Calculated properties

r²SCAN predicts that ordered Zr0.5Ti0.5 (Pmma) has an average QTAIM atomic volume of Zr of 21.9 Å³ and an average QTAIM atomic volume of Ti of 18.8 Å³.

r²SCAN predicts that Sr8In2Sn (C2/m) has a magnetization M of 0.18 μB/atom.

HSE06 predicts that C8H16N2O6Zn (P21/c) has a calculated E_gap of 5.97 eV.

r²SCAN predicts that CaIrGaSn (Amm2) has an average QTAIM atomic volume of Ca of 13.8 Å³, an average QTAIM atomic volume of Ir of 26.3 Å³, an average QTAIM atomic volume of Ga of 18.4 Å³ and an average QTAIM atomic volume of Sn of 24.6 Å³.

r²SCAN predicts that Tb3WB7 (Cmcm) has a smallest boron–boron separation d_min of 1.80 angstrom, a shortest W–B distance of 2.33 angstrom and a shortest Tb–B distance of 2.65 angstrom.

r²SCAN predicts that Cs3RbOs2O8 (P-3m1) has a modulus of the Os atomic spin moment with SO coupling of 0.64 Bohr magnetons and a modulus of the O atomic spin moment with SO coupling of 0.17 Bohr magnetons.

r²SCAN gives NbMnFe4 (F-43m) an optical dielectric constant (real part, 633 nm) of -0.73 and an imaginary part of the dielectric function at 633 nm of 34.

r²SCAN predicts that V4Mo3Ru (P4/mmm) has an interband imaginary permittivity ε″ at 3 eV of 27 and an interband imaginary permittivity ε″ at 5 eV of 13.

HSE06 predicts that C11H12O3 (P21) has a calculated smallest direct gap of 5.24 eV and a calculated E_gap with SO coupling of 5.24 eV.

r2SCAN+U+rVV10 predicts that Rb2WBr4F2 (C2/m) has a main component V_zz of the EFG tensor at Br of 28.4 ×10²¹ V/m², an EFG asymmetry parameter η at the Br site of 0.09, a Br NQCC (absolute value) of 212 MHz, a highest pure quadrupole resonance frequency of bromine of 106 MHz, a main component V_zz of the EFG tensor at F of 7.59 ×10²¹ V/m² and an EFG asymmetry parameter η at the F site of 0.82.

r²SCAN predicts that Al3BC3 (P63/mmc) has a formation energy per atom of -0.21 eV/atom.

r2SCAN+rVV10 gives SrI2 (Pbca) an I 5p PDOS per atom integrated over occupied states of 5.7 and a barycentre of the filled part of the I 5p band referenced to the valence band edge E_v of -1.20 eV.

HSE06 gives Hg4Te2SeS (I-42m) a calculated E_gap of 0.00 eV.

HSE06 gives Zn3CoO4 (Pmn21) a calculated smallest direct gap of 2.22 eV.

r2SCAN+rVV10 gives Rb2CdGeCl6 (Fm-3m) a main component V_zz of the EFG tensor at Rb of 0.00 ×10²¹ V/m², a main component V_zz of the EFG tensor at Cd of 0.00 ×10²¹ V/m², a main component V_zz of the EFG tensor at Ge of 0.00 ×10²¹ V/m², a main component V_zz of the EFG tensor at Cl of 12.1 ×10²¹ V/m², an EFG asymmetry parameter η at the Cl site of 0.00 and a Cl NQCC (absolute value) of 23.9 MHz.

r2SCAN+rVV10 shifted to the HSE06 gap predicts that C7H14N4O5S (P1) has a static refractive index n(0) of 1.71, a high-frequency dielectric constant of 2.94, a refractive index n (λ = 589 nm) of 1.74, a double refraction at long wavelengths of 0.215, a birefringence value (Δn) at λ = 589 nm of 0.241 and an Abbe value of 36.